Simulation summary

At the r²SCAN level, TiCoNiGa (F-43m) shows a saturation magnetization of 0.47 T and a spin polarization P at the Fermi energy of 90 %.
At the r²SCAN+U level, TlNiAu2O6 (C2/c) shows a mh* (3° from c*) of 1.4 m₀, a mh* along b of 1.9 m₀ and a hole effective mass mh* at 3° from [100] of 3.8 m₀.
At the r²SCAN level, Nb2Be17 (R-3m, #166) shows a color coordinate L* of 76, a color coordinate a* of 1, a CIE 1976 b* coordinate of 3 and a C* value in CIELAB color space of 4.
According to r²SCAN, CaAl2Si2O8 (P-3c1, #165) has a computed E_gap of 5.51 eV.
At the r²SCAN shifted to the HSE06 gap level, Cd3BeS4 (P-43m, #215) shows a static refractive index n(0) of 2.29, an ion-clamped dielectric constant of 5.27, an optical constant n at 589 nm of 2.42, an Abbe coefficient of 12, a direct-transition absorption onset at α = 1 × 10⁴ cm⁻¹ of 2.77 eV and a computed excess of the optical onset over the energy gap of 0.02 eV.
According to r²SCAN shifted to the HSE06 gap, Na3OsN3 (Cmcm) has a direct-transition absorption onset at α = 1 × 10⁴ cm⁻¹ of 3.77 eV, a computed excess of the optical onset over the energy gap of 0.49 eV, a direct-transition absorption onset at α = 10 × 10⁴ cm⁻¹ of 4.09 eV, an α_dir(589 nm) of 0.00 per μm and an ideal solar cell efficiency for a 0.5 μm thick absorber with direct absorption only of 1.1 %.
At the r²SCAN level, Ba4Pd3NbO12 (R-3m, #166) shows a mean Ba Bader volume of 22.5 Å3, a mean Pd Bader volume of 11.0 Å3, a mean Nb Bader volume of 8.8 Å3 and a mean O Bader volume of 12.6 Å3.
According to r²SCAN, K3Ca2PtO6 (C2/m, #12) has a local magnetic moment on Pt of 0.34 μ_B.
According to r²SCAN, Rh2GeSi (P21/m) has an occupation n_4d per Rh atom of 8.4, a rhodium 4d band centre (filled states only, Fermi level at zero) of -3.03 eV, an occupation n_4s per Ge atom of 1.4, a germanium 4s band centre (filled states only, Fermi level at zero) of -9.09 eV, an occupation n_4p per Ge atom of 2.6 and a germanium 4p band centre (filled states only, Fermi level at zero) of -3.96 eV.
At the r²SCAN level, Mo2Ni6Cu (P42/mnm, #136) shows a color coordinate L* of 84, a color coordinate a* of -1, a CIE 1976 b* coordinate of -2 and a C* value in CIELAB color space of 2.
At the r²SCAN level, Ca3Fe2Ge4 (C2/m, #12) shows a distance between the nearest iron and germanium atoms of 2.39 Å and a distance between the nearest calcium and germanium atoms of 3.04 Å.
At the r²SCAN level, CoTi5N6 (C2/m, #12) shows a distance between the nearest titanium and nitrogen atoms of 2.08 Å and a distance between the nearest cobalt and nitrogen atoms of 2.14 Å.